Relaxed structures from a DFT study of interstitial Ge near the interface of HfO2/SiO2 on Si0.75Ge0.25(001) strained to Si

They can include metastable forms and reference structures, such as a clean host or a free molecule. Learned potentials proposed many of the starting structures, and made any amorphous part.

A periodic cell (Ge23H4Hf33O130Si100, charge +2), relaxed in r2SCAN:
290
Lattice="10.8885 0 0 0 10.8885 0 1.0626 -0.3853 38.1647" pbc="T T T"
O 2.843 2.766 0.1
Ge 10.261 4.722 0.136
Si 4.058 3.846 0.205
O 8.319 8.181 0.169
Si 9.517 9.273 0.169
Si 1.574 1.784 0.331
Si 2.037 7.057 0.269
Si 4.068 9.453 0.291
Si 7.184 7.054 0.382
Si 7.289 1.543 0.453
Si 0.268 8.128 1.49
Si 8.546 0.028 1.637
Ge 2.791 0.082 1.586
Si 5.611 2.692 1.635
Si 3.097 5.504 1.644
Ge 0.088 2.927 1.734
Ge 8.307 5.443 1.735
Ge 5.592 8.248 1.662
Si 4.246 1.369 2.996
Ge 1.639 4.199 3.04
Si 9.828 6.816 2.97
Si 1.496 9.527 2.977
Ge 7.06 9.621 2.994
Si 9.761 1.407 3.082
Si 6.923 4.055 3.073
Si 4.341 6.834 3.096
Si 0.236 0.03 4.423
Si 5.628 0.048 4.403
Si 8.351 2.742 4.425
Si 0.227 5.51 4.447
Si 2.912 8.219 4.381
Ge 8.427 8.173 4.401
Ge 2.959 2.744 4.461
Si 5.674 5.476 4.475
Si 1.57 1.373 5.823
Si 6.989 1.393 5.754
Si 4.305 4.138 5.804
Si 9.743 4.112 5.779
Si 7.047 6.823 5.819
Si 1.576 6.872 5.76
Si 4.292 9.554 5.776
Si 9.759 9.58 5.766
Si 2.968 0.049 7.183
Ge 8.36 0.029 7.163
Si 0.205 2.749 7.182
Ge 5.642 2.742 7.182
Ge 2.921 5.501 7.183
Si 8.419 5.483 7.187
Si 5.665 8.197 7.176
Ge 11.082 8.19 7.178
Si 9.738 1.391 8.545
Si 4.297 1.388 8.588
Si 1.552 4.12 8.555
Ge 7.024 4.138 8.568
Si 4.329 6.835 8.559
Si 9.731 6.829 8.593
Si 7.012 9.545 8.565
Ge 1.583 9.582 8.562
Si 5.693 0.042 9.947
Si 11.041 0.016 9.941
Si 2.954 2.807 9.92
Ge 8.368 2.712 10
Si 5.642 5.482 9.979
Si 11.103 5.471 9.957
Ge 2.971 8.186 9.989
Si 8.367 8.199 9.96
Si 1.562 1.409 11.147
Si 9.716 4.138 11.3
Si 1.565 6.818 11.342
Si 6.996 6.847 11.306
Si 4.384 9.573 11.301
Si 7 1.349 11.418
Si 4.313 4.122 11.377
Si 9.697 9.554 11.37
Ge 2.96 0.116 12.546
Ge 11.069 2.673 12.583
Si 2.978 5.544 12.727
Ge 8.338 5.485 12.736
Si 11.096 8.187 12.706
Si 8.336 -0.019 12.825
Si 5.663 2.741 12.793
Ge 5.692 8.206 12.786
Ge 1.566 4.092 13.911
Si 1.646 9.598 13.892
Si 4.29 1.34 14.104
Si 9.771 1.325 14.078
Si 9.75 6.858 14.104
Si 6.985 4.108 14.187
Si 4.233 6.925 14.2
Ge 7.036 9.537 14.38
Si 0.542 0.174 15.332
Si 2.634 2.515 15.269
Si 10.926 5.223 15.281
Si 8.713 2.966 15.36
Si 3.251 8.776 15.389
Si 5.057 10.434 15.442
Si 5.83 5.765 15.485
O 1.56 1.381 15.743
Si 8.257 7.838 15.666
O 9.822 4.102 15.802
O 7.063 6.756 15.882
H 0.813 5.834 16.376
O 3.058 3.319 16.597
O 8.177 2.178 16.674
O 11.183 10.229 16.715
H 5.309 -0.021 16.844
O 2.459 8.637 16.836
O 5.09 5.431 16.886
O 8.9 8.078 17.143
Si 1.266 9.353 17.714
O 6.471 3.566 17.992
O 10.025 5.899 18.147
Si 7.843 2.718 18.179
Si 2.584 3.382 18.155
O 1.058 3.974 18.235
Si 5.31 4.655 18.293
Si 9.779 7.483 18.395
O 11.212 8.236 18.394
O 9.217 3.465 18.646
O 2.679 1.893 18.74
O 3.824 4.22 18.806
Si 10.492 4.486 18.829
O 1.963 10.267 18.837
O 7.401 1.515 19.129
O 5.96 5.571 19.448
Si 2.064 0.756 19.701
O 8.984 7.72 19.801
O 0.56 1.275 20.044
O 6.655 10.065 20.128
Si 7.516 0.54 20.41
O 10.718 4.744 20.388
O 9.119 0.267 20.555
O 2.93 0.561 21.036
Si 6.386 5.187 20.973
Si 10.374 1.03 21.206
O 7.828 4.52 21.222
Si 9.184 7.988 21.399
Hf 5.988 8.802 21.476
O 5.277 4.153 21.583
O 6.385 6.661 21.665
O 10.364 8.949 21.718
O 7.074 1.198 21.805
O 3.242 5.746 21.811
O 10.016 2.415 22.045
Hf 9.703 4.457 22.004
O 4.139 8.219 22.025
O 9.31 6.577 22.245
O 7.849 8.578 22.22
O 2.848 3.128 22.314
Si 3.881 4.355 22.344
O 1.54 7.688 22.293
O 11.016 0.271 22.485
Si 3.003 7.174 22.517
O 5.37 10.279 22.729
Hf 3.145 1.025 22.955
O 11.285 4.809 23.298
Hf 0.683 9.223 23.271
O 2.57 9.944 23.439
Hf 7.569 6.637 23.5
Hf 6.568 0.841 23.695
O 4.897 1.957 23.741
O 1.576 1.804 23.88
O 3.83 4.591 24
O 6.46 5.003 23.969
Hf 10.421 1.528 24.111
O 8.85 4.854 24.1
O 8.397 1.976 24.157
O 3.335 7.198 24.192
O 5.866 7.611 24.193
Hf 1.836 3.818 24.324
Hf 4.422 9.185 24.279
O 11.452 7.815 24.804
Hf 10.421 6.021 24.888
O 8.724 7.444 24.948
O 10.624 10.589 24.881
O 6.207 10.137 25.04
Hf 5.026 5.914 25.133
O 3.702 0.331 25.2
Hf 7.491 3.597 25.163
O 10.986 3.066 25.406
O 1.37 5.468 25.62
O 6.571 1.659 25.702
Hf 4.531 2.194 25.875
O 2.703 2.999 26.048
O 5.576 4.003 26.08
Hf 2.142 7.307 26.156
O 3.701 8.763 26.178
O 6.69 6.257 26.472
O 3.747 6.014 26.658
O 8.591 9.752 26.675
O 9.78 5.977 26.764
Hf 6.808 -0.261 26.903
Hf 8.285 7.571 26.938
Hf 10.508 10.409 26.932
O 1.438 0.766 27
O 1.262 9.105 27.013
Hf 3.004 10.466 27.045
O 7.982 3.739 27.058
O 9.908 1.441 27.175
Hf 0.92 2.704 27.299
O 4.671 0.878 27.501
O 6.479 8.795 27.696
Hf 6.493 4.899 28.037
O 1.921 6.884 28.217
O 9.958 7.922 28.178
O 7.248 1.112 28.342
O 10.37 3.894 28.365
Hf 8.857 2.473 28.521
O 2.223 3.77 28.47
O 4.886 3.648 28.599
Hf 3.359 5.453 28.633
O 8.011 6.142 28.702
Hf 9.942 5.836 28.895
O 5.204 6.369 28.994
O 2.751 9.702 29.002
O 10.603 10.315 29.02
Hf 0.82 8.494 29.118
Hf 5.577 1.858 29.344
O 0.9 1.852 29.506
Hf 5.745 8.308 29.517
O 7.278 3.448 29.552
O 5.383 10.464 29.797
O 3.709 1.492 30.052
Hf 2.335 2.952 30.349
O 11.05 6.92 30.274
O 9.245 1.851 30.425
O 2.873 5.102 30.525
O 7.368 8.168 30.489
Hf 10.881 0.47 30.724
Hf 3.578 10.346 30.651
O 9.52 4.622 30.935
O 4.38 8.452 31.023
O 0.918 9.346 31.03
O 5.844 2.467 31.394
Hf 7.909 3.22 31.527
O 1.93 0.847 31.757
O 1.047 3.666 31.83
Si 7.694 8.403 32.05
Si 10.565 4.469 32.146
O 3.498 3.377 32.207
O 7.064 4.909 32.222
Hf 11.148 7.845 32.263
O 9.87 0.071 32.426
O 2.376 7.199 32.406
O 9.156 7.862 32.356
O 7.432 9.961 32.381
Hf 2.501 5.174 32.59
Si 4.819 2.591 32.656
O 7.81 1.711 32.821
O 11.213 5.793 32.799
O 3.211 9.834 32.844
O 6.489 7.59 32.883
Si 8.386 0.226 33.03
Si 2.735 0.467 33.137
O 4.241 1.126 33.077
O 4.714 5.937 33.068
Hf 4.051 7.947 33.065
Si 6.36 5.937 33.21
O 9.767 3.543 33.268
O 5.418 3.329 33.993
O 11.234 8.687 34.076
O 1.908 0.773 34.463
O 2.459 5.178 34.569
O 7.167 5.846 34.637
O 8.214 -0.025 34.651
Si 9.967 3.37 34.906
O 3.443 7.621 34.954
O 11.506 2.884 35.289
O 9.312 7.415 35.386
O 8.871 2.338 35.529
O 3.48 2.528 35.517
Si 5.104 2.786 35.502
O 9.541 4.825 35.483
Si 10.803 8.098 35.493
O 6.182 1.556 35.629
Si 1.952 1.939 35.587
Si 8.462 6.056 35.59
Si 2.49 6.444 35.56
Si 7.761 1.118 35.68
O 11.872 6.958 35.916
O 5.457 3.76 36.781
O 10.837 9.188 36.75
O 2.964 5.883 37.028
O 1.856 1.236 37.059
O 7.812 6.107 37.093
O 7.922 0.507 37.178
H 5.765 9.649 37.25
H 8.136 3.854 37.562
O 4.047 7.937 38.026
Si 9.35 3.175 38.08

A periodic cell (Ge23H4Hf33O130Si100, charge +2), relaxed in r2SCAN:
290
Lattice="10.8885 0 0 0 10.8885 0 1.0626 -0.3853 38.1647" pbc="T T T"
O 2.798 2.84 0.134
Si 4.054 3.885 0.195
Si 2.096 7.134 0.227
O 8.359 8.115 0.165
Si 9.499 9.276 0.172
Si 1.619 1.74 0.295
Si 4.144 9.453 0.261
Si 7.205 7.006 0.366
Si 7.414 1.699 0.49
Si 9.053 3.468 0.472
Ge 10.889 5.283 1.03
Ge 2.858 0.074 1.532
Si 0.299 8.197 1.482
Si 8.519 0.019 1.643
Si 5.652 2.782 1.607
Si 3.114 5.549 1.616
Ge 5.602 8.193 1.626
Ge 8.25 5.39 1.745
Ge 0.067 2.654 1.787
Si 4.292 1.39 2.954
Ge 1.591 4.239 3.019
Si 9.831 6.858 2.999
Si 1.552 9.555 2.983
Ge 7.01 9.622 2.985
Si 4.345 6.838 3.122
Si 9.705 1.274 3.225
Si 6.906 4.051 3.164
Si 5.61 0.056 4.389
Ge 2.947 2.712 4.41
Si 2.923 8.223 4.388
Ge 8.364 8.186 4.391
Si 0.261 -0.04 4.479
Si 8.335 2.717 4.476
Si 0.205 5.535 4.464
Si 5.652 5.484 4.512
Si 1.573 1.363 5.833
Si 6.968 1.361 5.786
Si 4.265 4.124 5.801
Si 9.738 4.104 5.801
Si 1.589 6.871 5.779
Si 9.756 9.52 5.794
Si 4.294 9.56 5.789
Si 7.033 6.818 5.851
Si 2.97 0.044 7.187
Ge 8.363 0 7.157
Si 0.208 2.742 7.183
Ge 5.606 2.716 7.166
Ge 2.915 5.493 7.187
Si 8.412 5.475 7.194
Ge 11.074 8.145 7.194
Si 5.659 8.2 7.184
Si 9.733 1.378 8.547
Si 4.284 1.379 8.609
Si 1.546 4.113 8.565
Ge 6.994 4.126 8.558
Si 4.321 6.831 8.571
Si 9.72 6.804 8.621
Si 7.011 9.537 8.58
Ge 1.568 9.573 8.56
Si 5.69 0.033 9.946
Si 11.033 0.006 9.93
Si 2.945 2.802 9.922
Ge 8.352 2.701 9.969
Si 5.633 5.477 9.968
Si 11.093 5.452 9.965
Ge 2.961 8.182 9.976
Si 8.358 8.188 9.965
Si 1.551 1.399 11.148
Si 9.698 4.118 11.301
Si 1.557 6.809 11.342
Si 6.987 6.833 11.312
Si 4.374 9.567 11.304
Si 6.996 1.344 11.415
Si 4.308 4.118 11.377
Si 9.693 9.547 11.371
Ge 2.959 0.111 12.526
Ge 11.049 2.656 12.562
Si 2.973 5.537 12.718
Ge 8.334 5.476 12.72
Si 11.094 8.181 12.697
Si 8.33 -0.025 12.816
Si 5.658 2.733 12.781
Ge 5.68 8.194 12.769
Ge 1.555 4.074 13.893
Si 1.645 9.596 13.884
Si 4.285 1.332 14.096
Si 9.763 1.316 14.079
Si 9.745 6.852 14.097
Si 6.98 4.1 14.181
Si 4.23 6.913 14.198
Ge 7.029 9.525 14.37
Si 2.633 2.506 15.247
Si 0.539 0.169 15.315
Si 8.708 2.962 15.342
Si 10.921 5.213 15.256
Si 3.25 8.768 15.372
Si 5.049 10.42 15.424
Si 5.828 5.756 15.467
Si 8.251 7.833 15.647
O 1.561 1.373 15.734
O 9.816 4.098 15.795
O 7.059 6.748 15.874
H 0.814 5.821 16.35
O 3.055 3.317 16.577
O 8.175 2.176 16.663
O 11.179 10.229 16.705
H 5.297 -0.032 16.826
O 2.458 8.635 16.824
O 5.094 5.421 16.875
O 8.894 8.074 17.13
Si 1.264 9.351 17.695
O 6.471 3.558 18
Si 2.585 3.377 18.131
O 10.024 5.897 18.139
Si 7.846 2.713 18.165
O 1.059 3.969 18.225
Si 5.308 4.649 18.279
Si 9.778 7.482 18.375
O 11.21 8.235 18.382
O 9.218 3.46 18.642
O 2.68 1.889 18.722
O 3.823 4.212 18.793
Si 10.494 4.482 18.81
O 1.958 10.26 18.829
O 7.415 1.508 19.119
O 5.954 5.567 19.44
Si 2.064 0.753 19.68
O 8.99 7.718 19.791
O 0.563 1.276 20.033
O 6.661 10.063 20.123
Si 7.523 0.539 20.4
O 10.721 4.739 20.374
O 9.123 0.26 20.559
O 2.93 0.563 21.021
Si 6.385 5.182 20.96
Si 10.381 1.028 21.195
O 7.829 4.523 21.222
Si 9.189 7.984 21.387
Hf 5.993 8.796 21.461
O 5.281 4.147 21.579
O 6.38 6.655 21.659
O 10.364 8.948 21.721
O 7.078 1.199 21.796
O 3.248 5.746 21.809
O 10.021 2.411 22.04
Hf 9.708 4.456 21.985
O 4.145 8.22 22.037
O 9.317 6.575 22.239
O 7.85 8.568 22.209
O 2.847 3.13 22.309
Si 3.885 4.353 22.337
O 1.544 7.687 22.292
O 11.031 0.272 22.476
Si 3.007 7.172 22.516
O 5.382 10.272 22.721
Hf 3.144 1.024 22.935
O 11.287 4.808 23.291
Hf 0.688 9.224 23.264
O 2.577 9.947 23.434
Hf 7.572 6.629 23.485
Hf 6.573 0.839 23.682
O 4.898 1.95 23.729
O 1.583 1.804 23.877
O 3.836 4.586 23.996
O 6.463 4.997 23.969
Hf 10.427 1.531 24.095
O 8.853 4.853 24.097
O 8.402 1.975 24.152
O 3.336 7.192 24.193
O 5.871 7.604 24.192
Hf 1.84 3.819 24.314
Hf 4.43 9.18 24.267
O 11.456 7.819 24.802
Hf 10.425 6.023 24.875
O 8.725 7.443 24.935
O 10.63 10.595 24.875
O 6.211 10.135 25.035
Hf 5.029 5.912 25.129
O 3.707 0.329 25.201
Hf 7.499 3.596 25.157
O 10.99 3.065 25.399
O 1.371 5.469 25.613
O 6.574 1.659 25.694
Hf 4.534 2.194 25.859
O 2.707 3.003 26.045
O 5.582 4.002 26.084
Hf 2.146 7.308 26.148
O 3.706 8.762 26.172
O 6.692 6.261 26.471
O 3.75 6.013 26.657
O 8.599 9.757 26.665
O 9.781 5.981 26.753
Hf 6.817 -0.257 26.893
Hf 8.291 7.574 26.923
Hf 10.516 10.413 26.922
O 1.446 0.768 27
O 1.269 9.109 27.01
Hf 3.013 10.467 27.036
O 7.987 3.742 27.056
O 9.917 1.444 27.176
Hf 0.928 2.708 27.286
O 4.676 0.889 27.5
O 6.493 8.801 27.697
Hf 6.498 4.904 28.032
O 1.922 6.885 28.215
O 9.965 7.927 28.167
O 7.256 1.116 28.336
O 10.38 3.898 28.355
Hf 8.865 2.481 28.513
O 2.228 3.776 28.468
O 4.89 3.658 28.608
Hf 3.366 5.46 28.629
O 8.015 6.151 28.698
Hf 9.947 5.843 28.881
O 5.211 6.377 28.995
O 2.759 9.7 29
O 10.609 10.32 29.017
Hf 0.824 8.5 29.11
Hf 5.585 1.865 29.331
O 0.912 1.853 29.507
O 7.283 3.448 29.55
Hf 5.768 8.311 29.519
O 5.393 10.459 29.794
O 3.722 1.489 30.055
Hf 2.349 2.952 30.338
O 11.05 6.93 30.271
O 9.256 1.857 30.423
O 2.89 5.104 30.529
O 7.382 8.191 30.51
Hf 3.59 10.343 30.644
Hf 10.886 0.475 30.719
O 9.524 4.636 30.903
O 4.398 8.448 31.027
O 0.924 9.35 31.028
O 5.851 2.471 31.389
Hf 7.917 3.218 31.521
O 1.94 0.846 31.757
O 1.054 3.673 31.809
Si 10.572 4.484 32.108
Si 7.705 8.401 32.075
O 3.501 3.373 32.219
O 7.073 4.905 32.227
Hf 11.155 7.849 32.253
O 9.879 0.074 32.431
O 2.386 7.198 32.4
O 9.164 7.849 32.375
O 7.445 9.949 32.45
Hf 2.504 5.172 32.58
Si 4.828 2.586 32.651
O 7.811 1.706 32.812
O 11.223 5.797 32.778
O 3.221 9.829 32.843
O 6.497 7.58 32.897
Si 8.404 0.233 33.054
Si 2.748 0.461 33.13
O 4.253 1.122 33.08
O 4.722 5.93 33.093
Hf 4.06 7.943 33.058
O 9.769 3.564 33.229
Si 6.371 5.928 33.22
O 5.436 3.313 33.993
O 11.228 8.677 34.084
O 1.925 0.764 34.463
O 2.43 5.185 34.57
O 7.189 5.829 34.647
O 8.259 0.031 34.69
Si 9.977 3.408 34.866
O 3.418 7.628 34.95
O 11.505 2.875 35.251
O 9.28 7.441 35.423
O 3.488 2.529 35.519
O 8.807 2.47 35.457
Si 5.113 2.784 35.499
O 9.635 4.877 35.452
Si 2.462 6.457 35.547
Si 10.782 8.108 35.501
Si 1.956 1.947 35.563
Si 8.493 6.037 35.585
Si 7.799 1.209 35.678
O 6.191 1.556 35.674
O 11.849 6.968 35.945
O 5.449 3.776 36.773
O 10.814 9.205 36.758
O 1.852 1.264 37.05
O 2.941 5.902 37.028
O 7.872 5.973 37.107
O 8.089 0.709 37.201
H 10.597 3.513 37.31
H 5.892 9.674 37.26
O 4.095 7.985 37.914

A periodic cell (Ge23H4Hf33O130Si100, charge +2), relaxed in r2SCAN:
290
Lattice="10.8885 0 0 0 10.8885 0 1.0626 -0.3853 38.1647" pbc="T T T"
O 2.771 2.752 0.13
Si 2.169 6.739 0.064
O 2.634 8.315 0.087
O 8.046 8.33 0.138
Si 4.043 3.767 0.246
Si 9.319 9.333 0.247
Si 1.523 1.731 0.317
Si 3.886 9.337 0.315
Si 7.129 7.011 0.369
Si 7.402 1.778 0.494
Si 9.023 3.543 0.497
Ge 2.731 0.058 1.589
Ge 5.464 8.143 1.631
Si 10.833 8.207 1.649
Si 8.394 0.079 1.702
Si 5.608 2.709 1.673
Si 3.093 5.412 1.684
Ge 8.205 5.4 1.743
Ge 10.857 2.74 1.756
Si 4.184 1.361 2.98
Ge 1.452 4.209 2.978
Si 1.418 9.497 2.98
Ge 6.893 9.59 2.97
Si 4.259 6.786 3.146
Si 9.618 6.802 3.063
Si 9.683 1.302 3.204
Si 6.825 4.087 3.156
Si 5.51 0.023 4.418
Ge 2.817 2.739 4.398
Si 2.813 8.177 4.391
Si 8.261 2.72 4.462
Si 10.981 5.497 4.467
Ge 8.229 8.17 4.457
Si 0.163 10.826 4.496
Si 5.561 5.458 4.559
Si 1.486 1.353 5.831
Si 6.89 1.357 5.767
Si 4.162 4.094 5.81
Si 9.643 4.089 5.817
Si 1.471 6.837 5.772
Si 4.183 9.525 5.794
Si 9.642 9.517 5.804
Si 6.917 6.807 5.901
Si 2.874 0.031 7.198
Ge 8.262 0.002 7.186
Ge 5.525 2.706 7.18
Si 11.008 2.724 7.199
Ge 2.813 5.471 7.204
Si 8.323 5.462 7.224
Ge 10.978 8.138 7.205
Si 5.544 8.19 7.226
Si 4.209 1.356 8.611
Si 9.649 1.365 8.557
Si 1.457 4.092 8.582
Ge 6.912 4.104 8.573
Si 4.219 6.809 8.584
Si 9.64 6.792 8.635
Si 6.919 9.525 8.597
Ge 1.482 9.557 8.566
Si 2.872 2.784 9.937
Si 5.609 0.024 9.976
Si 10.952 -0.006 9.952
Ge 8.275 2.691 10.002
Si 11.019 5.442 9.991
Si 5.55 5.46 9.991
Ge 2.872 8.171 10.004
Si 8.281 8.178 9.984
Si 1.48 1.382 11.155
Si 9.627 4.107 11.316
Si 6.91 6.821 11.319
Si 4.298 9.547 11.317
Si 6.923 1.332 11.437
Si 4.233 4.1 11.393
Si 1.483 6.8 11.365
Si 9.616 9.537 11.387
Ge 2.881 0.096 12.557
Ge 10.993 2.65 12.592
Si 2.907 5.529 12.74
Ge 8.26 5.465 12.746
Si 11.022 8.178 12.722
Si 8.266 -0.032 12.842
Si 5.592 2.728 12.806
Ge 5.618 8.186 12.798
Ge 1.498 4.07 13.913
Si 1.575 9.584 13.914
Si 4.222 1.319 14.105
Si 9.709 1.304 14.095
Si 9.68 6.84 14.107
Si 6.917 4.089 14.204
Si 4.169 6.902 14.216
Ge 6.972 9.518 14.391
Si 2.583 2.506 15.272
Si 10.866 5.212 15.276
Si 0.488 0.171 15.358
Si 8.659 2.955 15.364
Si 3.195 8.759 15.393
Si 4.993 10.418 15.446
Si 5.777 5.753 15.497
Si 8.205 7.823 15.675
O 1.502 1.384 15.763
O 9.762 4.097 15.807
O 7.008 6.745 15.897
H 0.761 5.828 16.363
O 3.043 3.316 16.587
O 8.143 2.168 16.686
O 11.146 10.234 16.749
H 5.236 -0.035 16.849
O 2.419 8.628 16.849
O 5.052 5.422 16.906
O 8.866 8.06 17.147
Si 1.236 9.349 17.731
O 6.464 3.574 18.015
Si 2.579 3.37 18.147
Si 7.833 2.719 18.188
O 1.051 3.96 18.225
O 10.006 5.888 18.151
Si 5.295 4.654 18.309
Si 9.755 7.472 18.394
O 11.184 8.228 18.405
O 2.685 1.874 18.716
O 9.216 3.453 18.652
O 3.813 4.202 18.82
Si 10.49 4.477 18.823
O 1.947 10.252 18.857
O 7.395 1.516 19.139
O 5.951 5.582 19.455
Si 2.076 0.752 19.698
O 8.972 7.715 19.807
O 0.585 1.294 20.052
O 6.686 10.062 20.133
Si 7.542 0.54 20.41
O 10.74 4.741 20.378
O 9.147 0.275 20.54
O 2.956 0.567 21.028
Si 6.419 5.197 20.967
Si 10.394 1.039 21.204
O 7.864 4.533 21.206
Si 9.215 7.994 21.396
Hf 6.027 8.804 21.483
O 5.321 4.155 21.585
O 6.427 6.669 21.664
O 10.407 8.947 21.697
O 7.116 1.198 21.81
O 3.287 5.754 21.808
O 10.043 2.422 22.048
Hf 9.735 4.463 21.997
O 4.175 8.229 22.023
O 9.35 6.584 22.243
O 7.89 8.588 22.231
O 2.892 3.136 22.312
Si 3.924 4.363 22.339
O 1.577 7.691 22.294
O 11.03 0.272 22.483
Si 3.042 7.182 22.515
O 5.4 10.292 22.73
Hf 3.193 1.029 22.943
O 11.328 4.816 23.287
Hf 0.719 9.23 23.262
O 2.605 9.953 23.435
Hf 7.615 6.648 23.498
Hf 6.612 0.846 23.696
O 4.944 1.968 23.738
O 1.619 1.804 23.865
O 3.874 4.601 23.995
O 6.506 5.01 23.955
Hf 10.465 1.533 24.108
O 8.896 4.867 24.101
O 8.441 1.985 24.157
O 3.379 7.208 24.19
O 5.909 7.623 24.184
Hf 1.88 3.822 24.308
Hf 4.462 9.195 24.276
O 11.503 7.829 24.803
Hf 10.476 6.032 24.875
O 8.784 7.463 24.931
O 10.676 10.598 24.882
O 6.257 10.143 25.039
Hf 5.074 5.923 25.119
O 3.752 0.336 25.192
Hf 7.541 3.608 25.155
O 11.038 3.077 25.396
O 1.423 5.478 25.608
O 6.62 1.668 25.7
Hf 4.582 2.206 25.866
O 2.753 3.01 26.034
O 5.629 4.014 26.071
Hf 2.189 7.319 26.153
O 3.751 8.771 26.178
O 6.758 6.263 26.446
O 3.802 6.03 26.649
O 8.649 9.777 26.669
O 9.84 5.998 26.754
Hf 6.861 -0.241 26.898
Hf 8.353 7.588 26.916
Hf 10.566 10.425 26.933
O 1.496 0.78 26.987
O 8.046 3.75 27.048
O 1.317 9.118 27.015
Hf 3.057 10.478 27.037
O 9.973 1.46 27.174
Hf 0.982 2.72 27.287
O 4.731 0.891 27.493
O 6.556 8.792 27.665
Hf 6.561 4.914 28.017
O 1.976 6.895 28.221
O 10.02 7.941 28.174
O 7.323 1.139 28.325
O 10.44 3.919 28.351
Hf 8.932 2.498 28.519
O 2.294 3.783 28.459
O 4.957 3.663 28.581
Hf 3.426 5.471 28.616
O 8.067 6.172 28.688
Hf 10.001 5.861 28.892
O 5.283 6.378 28.978
O 2.789 9.736 29.002
O 10.663 10.335 29.023
Hf 0.872 8.515 29.127
Hf 5.665 1.895 29.33
O 0.969 1.862 29.491
O 7.342 3.459 29.547
Hf 5.889 8.3 29.494
O 5.494 10.464 29.753
O 3.802 1.505 30.038
Hf 2.411 2.951 30.329
O 11.102 6.944 30.287
O 9.317 1.868 30.427
O 2.973 5.101 30.511
O 7.511 8.206 30.49
Hf 3.694 10.369 30.603
Hf 10.947 0.488 30.73
O 9.572 4.656 30.884
O 4.476 8.447 30.936
O 0.944 9.362 31.048
O 5.903 2.507 31.394
Hf 7.974 3.221 31.533
O 2.001 0.875 31.735
O 1.101 3.691 31.773
Si 10.616 4.49 32.09
Si 7.798 8.428 32.06
O 3.546 3.385 32.222
O 7.149 4.913 32.231
O 2.471 7.204 32.328
Hf 11.239 7.857 32.288
O 9.251 7.903 32.432
O 7.509 9.973 32.416
O 9.948 0.094 32.453
Hf 2.538 5.185 32.542
Si 4.881 2.614 32.665
O 3.315 9.845 32.741
O 7.858 1.706 32.809
O 11.273 5.799 32.764
O 6.571 7.6 32.844
Hf 4.175 7.951 32.941
Si 8.462 0.241 33.063
Si 2.822 0.462 33.097
O 4.317 1.138 33.063
O 4.819 5.95 33.097
O 9.813 3.557 33.197
Si 6.467 5.953 33.219
O 5.467 3.329 34.02
O 11.439 8.555 34.18
O 1.999 0.706 34.439
O 2.478 5.303 34.512
O 7.33 5.901 34.614
O 8.304 0.005 34.689
Si 10.024 3.357 34.842
O 3.554 7.792 34.839
O 11.555 2.824 35.19
O 8.837 2.435 35.411
O 9.711 4.823 35.44
Si 1.991 1.89 35.549
O 3.511 2.504 35.509
Si 5.143 2.741 35.515
Si 2.796 6.528 35.484
O 9.522 7.342 35.514
O 6.213 1.501 35.608
Si 8.606 6.009 35.61
Si 10.975 8.076 35.623
Si 7.824 1.183 35.677
O 1.305 7.033 36.17
O 3.668 5.913 36.712
O 5.501 3.654 36.834
O 10.882 9.167 36.861
O 1.844 1.209 37.023
O 7.915 5.947 37.088
O 8.081 0.735 37.212
H 5.531 9.429 37.2
H 10.583 3.515 37.325
Ge 11.784 6.06 38.073
